First-principles data

bare Ge(100)-p(2×2), buckled-dimer reconstruction, reaction MoO2Cl2 → MoO2Cl* + Cl* (dissociative adsorption), 1.28 nm² cell by RPBE//r2SCAN+rVV10 (remark: r2SCAN+rVV10 missed its lab check on barriers; its electronic state is in doubt) -> reverse activation energy 0.75 eV
amorphous Si3N4 surface bearing 4.3 fluorine atoms and 4.3 NH groups per square nanometer, etch step (*N)2(*NH)SiF + H2O(g) → (*N)2SiF(OH)···*NH2 (H2O adding across the Si-N back bond (to *NH)), at the Si that starts bonded to F at 1.59, N at 1.69, N at 1.80 and N at 1.84 Å, 1.16 nm² cell by HSE06-D3(BJ)//r2SCAN+rVV10 (remark: r2SCAN+rVV10 missed its lab check on barriers; its edge-sharing tetrahedra may be unusually reactive; one patch of a glass that a learned potential made; one site of one small amorphous model; other bonds change too; the surface is metastable, as it has a lower form) -> reverse activation energy 3.79 eV
bare monoclinic HfO2(-111), reaction Hf(NEtMe)4 → Hf(NEtMe)3* + NEtMe* (dissociative adsorption), 1.31 nm² cell by RPBE//r2SCAN+rVV10 (remark: r2SCAN+rVV10 missed its lab check on barriers; a higher saddle may lie on the way; a lower path may exist; crowded by its periodic images; the saddle covers only a later part of the step; the saddle covers only part of the step) -> reverse activation energy 0.35 eV
α-cristobalite SiO2(101) surface with 4.9 single silanol groups/nm², reaction O-Al(NMe2)2* + NH3 → O-Al(NH2)(NMe2)* + HNMe2 (co-reactant's ligand exchange; following O-H* + Al(NMe2)3 → O-Al(NMe2)2* + HNMe2; the grafted Al is bonded to one O and one OH of the surface), 1.63 nm² cell by HSE06-D3(BJ)//r2SCAN+rVV10 with a CCSD(T) cluster correction (remark: r2SCAN+rVV10 missed its lab check on barriers; a higher saddle may lie on the way; the saddle covers only a later part of the step; the saddle covers only part of the step) -> transition-state energy relative to the adsorbed products 0.30 eV
V_O near the Al2O3/Al0.25Ga0.75N(0001) interface, 1.7 Å into the amorphous Al2O3 from interface 2, the N face, (000-1), of Al0.25Ga0.75N against Al2O3, total charge +1, reaction: H in the O vacancy → the vacancy + H on a nearby anion by r²SCAN (remark: one path at one site in one model; a higher saddle may be missing; the products have a lower arrangement; not checked against measurements) -> reverse activation energy 0.75 eV
Ta(110) with its terrace covered by 7.3 F per nm², etch step *TaOF2 + *F → TaOF3(g) (the Ta is an adatom, and takes F from the terrace), 1.23 nm² cell by rev-vdW-DF2//r2SCAN+rVV10 (remark: not checked against measurements; the saddle may be that of another motion) -> ETS − E_products(ads) 0.09 eV
bare Pt(111) surface, reaction RuCp2 → Ru(C5H5)* + C5H5* (dissociative adsorption), 1.07 nm² cell by rev-vdW-DF2//r2SCAN+rVV10 (remark: r2SCAN+rVV10 missed its lab check on barriers; a higher saddle may lie on the way; its electronic state is in doubt; the saddle covers only a later part of the step; the saddle covers only part of the step) -> reverse activation energy 0.85 eV
a regular Ge-Ge bond near the interface of nitrided GeO2 on Ge(001), 1.1 Å into the Ge from interface 2, total charge 0, reaction: among the atoms of Ge-Ge + NH3, a step that breaks Ge-N, Ge-Ge and N-H and forms Ge-H, Ge-H, Ge-O and Ge-N by HISS (remark: one path at one site in one model; a more direct path may be much lower; an end point may not be fully relaxed; more than one step, with one saddle converged; not checked against measurements) -> reverse activation energy 1.10 eV
clean AlN(000-1)-(2×2) with Al adatoms, reaction Al(CH3)3(g) → Al(CH3)2* + CH3* (dissociative adsorption; Al(CH3)2 goes to the N rest atom and CH3 to the Al adatom) at an adatom and the nearest rest atom (bare Al and bare N), 1.00 nm² cell by HSE06-D3(BJ)//r2SCAN+rVV10 (remark: r2SCAN+rVV10 missed its lab check on barriers; other bonds change too) -> reverse activation energy 2.12 eV
fluorinated anatase-phase TiO2(001) with 4.7 nm⁻² of terminal F, etch step *TiF + HF(g) → *TiF-F + H (on 1 O) (HF splitting its H-F bond), 1.28 nm² cell by ωB97M-V//r2SCAN+rVV10 (remark: not checked against measurements; a higher saddle may lie on the way; the saddle covers only a later part of the step; the saddle covers only part of the step) -> reverse activation energy 0.85 eV
clean β-Mo2N(001) surface, etch step *NH + HBr(g) → Br (on 3 Mo) + *NH-H (HBr splitting its H-Br bond; once the site has reacted with 1 HBr), 1.44 nm² cell by r2SCAN+rVV10 (remark: not checked against measurements; a barrierless path may exist; a higher saddle may lie on the way; a lower path may exist; r2SCAN+rVV10's magnetism here may be an artefact; the saddle covers only a later part of the step; the saddle covers only part of the step; the surface is metastable, as it has a lower form) -> reverse activation energy 0.85 eV
bare amorphous InGaZnO4, etch step *GaF + HF(g) → *GaF-F + H (on 1 O), where F is shared with In (HF splitting its H-F bond; once the site has reacted with 1 HF), at a site with one Ga that starts bonded to O at 1.87, O at 1.89, O at 1.90, O at 1.94 and F at 2.20 Å, 1.16 nm² cell by r2SCAN+rVV10 (remark: not checked against measurements; a barrierless path may exist; a higher saddle may lie on the way; one patch of a glass that a learned potential made; the product is barely a minimum; the reference surface relaxed to a lower form; the saddle covers only a later part of the step; the saddle covers only part of the step) -> reverse activation energy 0.02 eV
Si(100)-(2×1) passivated with one Cl per dimer atom (two per dimer), etch step (*Si)2(*SiCl)SiCl + Br(g) → Si-Br-Si, with the radical bridging the two atoms whose bond has parted (Br• breaking the Si-Si dimer bond), 1.18 nm² cell by r2SCAN+rVV10 (remark: this method missed its lab check on barriers; a barrierless path may exist; its electronic state is in doubt; other bonds change too; semilocal DFT tends to lower or remove radicals' barriers; the path was followed in a higher electronic state; the saddle covers only part of the step) -> reverse activation energy 0.87 eV
fluorinated wurtzite ZnO(0001), with 5.6 bridging F per nm², etch step *ZnF + *O + HF(g) + H2O(g) → *ZnF-F + *O-H + H2O(g), where F is shared with Zn and Zn (HF splitting its H-F bond over ZnF and O, with H2O as the proton's relay), at a site with one O that starts bonded to Zn at 1.94, Zn at 2.01, Zn at 2.04 and Zn at 2.05 Å, 1.08 nm² cell by rev-vdW-DF2//r2SCAN+rVV10 (remark: not checked against measurements; a barrierless path may exist; a higher saddle may lie on the way; the barrier may be largely the molecule's release from another site; the polar slab has an unscreened field; the saddle covers only a later part of the step; the saddle covers only part of the step) -> transition-state energy relative to the adsorbed products 0.62 eV
near-interface Ge dangling bond with two Si and one Ge back-bonds at SiO2 on strain-relaxed Si0.5Ge0.5(001), 1.4 Å into the Si0.5Ge0.5 from interface 1, total charge +1, reaction: Ge-H → bare Ge + H in a nearby bond by HSE (remark: one path at one site in one model; this method missed its lab check) -> reverse activation energy 0.50 eV
near-interface Si dangling bond with two Si and one Ge back-bonds in the HfO2/SiO2/Si-strained Si0.5Ge0.5(001) stack, 0.5 Å into the Si0.5Ge0.5 from interface 1, the upper (001) face of Si0.5Ge0.5 against SiO2, total charge 0, reaction: Si-H → bare Si + H in a nearby bond by HSE (remark: one path at one site in one model; the products have a lower arrangement; this method missed its lab check) -> reverse activation energy 0.67 eV, reaction energy, ΔE 1.87 eV
Si0.5Ge0.5(100)-(2×1), with one Cl on each dimer atom, etch step (*Si)GeCl3 → *SiCl + GeCl2(g) (GeCl2 leaving; once the site has reacted with 2 Cl2), at the Ge that starts bonded to Cl at 2.18, Cl at 2.18, Cl at 2.20, Cl at 2.77 and Si at 2.53 Å, whose 2.18 Å bond breaks, whose 2.53 Å bond breaks, 1.22 nm² cell by HSE06-D3(BJ)//r2SCAN+rVV10 (remark: r2SCAN+rVV10 missed its lab check on barriers; a lower path may exist; includes the strain of a crowded layer; may include the relief of strain in an etched pit; one random arrangement of the alloy; other bonds change too) -> transition-state energy relative to the adsorbed products 0.98 eV
bare bixbyite Y2O3(111), ligand transfer O* + MoF6 → O-MoF5* + F*, which hands F to a top Y atom (originally bonded to 5 O), 1.94 nm² cell by HSE06-D3(BJ)//r2SCAN+rVV10 (remark: not checked against measurements; a higher saddle may lie on the way; its electronic state is in doubt; the barrier may be largely the molecule's release from another site) -> reverse activation energy 0.59 eV
hydroxyl-covered β-phase Ga2O3(010), terminal OH 5.8 nm⁻², bridging OH 5.8 nm⁻², etch step *Ga + *OH + HF(g) + H2O(g) → *Ga-F + H2O(g) + H2O(g) (HF turning OH into H2O, with H2O as the proton's relay), 1.37 nm² cell by rev-vdW-DF2//r2SCAN+rVV10 (remark: not checked against measurements; a barrierless path may exist; a higher saddle may lie on the way; the saddle covers only a later part of the step; the saddle covers only part of the step) -> transition-state energy relative to the adsorbed products 0.09 eV
H/GaN(0001), with the reaction site excluded from the H coverage, reaction Zn(C2H5)2(g) + NH2* → NH(ZnC2H5)* + C2H6(g) (exchange with a surface group; the two bonds swap partners) at a surface Ga atom, H on three top atoms in four, a neighbouring Ga bears H, 1.05 nm² cell by HSE06-D3(BJ)//r2SCAN+rVV10 (remark: not checked against measurements; a barrierless path may exist; a higher saddle may lie on the way; the saddle covers only a later part of the step; the saddle covers only part of the step; the surface rearranged as it relaxed) -> barrier for the back reaction of the adsorbed products 0.41 eV
SiO2 on Si0.75Ge0.25(001) strained to Si, Si dangling bond (backed by two Si and one Ge, a centre of the Pb family) near the interface, 0.9 Å into the Si0.75Ge0.25 from interface 1, total charge 0, reaction: Si-F + H2O → Si-OH + HF by RPBE (remark: one path at one site in one model; not checked against measurements) -> reverse activation energy 0.83 eV
Si DB with Si_2O backbonding near the SiO2/Si(001) interface, 1.2 Å into the Si from interface 1, total charge 0, reaction: Si• + NH3 → Si-NH2 + H by HSE (remark: one path at one site in one model; the bonds that change differ from those named; the released atom ends up bonded, not free; only one step of a longer route, starting from an intermediate; the products have a lower arrangement; not checked against measurements) -> reverse activation energy 0.38 eV
Ga dangling bond back-bonded to three N atoms near the interface of SiO2 on the polar faces of Al0.25Ga0.75N, 0.6 Å into the Al0.25Ga0.75N from interface 1, the metal face, (0001), of Al0.25Ga0.75N against SiO2, total charge 0, reaction: among the atoms of Ga• + HF, a step that breaks F-H and forms Al-F and O-H by RPBE (remark: one path at one site in one model; a more direct path may be much lower; an end point may not be fully relaxed; a doubtful saddle; no saddle lies above both ends; more than one step, with one saddle converged; the path dips below its end; not checked against measurements) -> reverse activation energy 0.88 eV
Si dangling bond with three Si back-bonds in the near-interface region of Si(001) covered by HfO2, 0.7 Å into the Si from interface 2, the lower (001) face of Si against HfO2, total charge 0, reaction: Si• + H2S → Si-SH + H by HISS (remark: one path at one site in one model; a route with other bond changes is lower; the released atom ends up bonded, not free; not checked against measurements) -> reverse activation energy 0.90 eV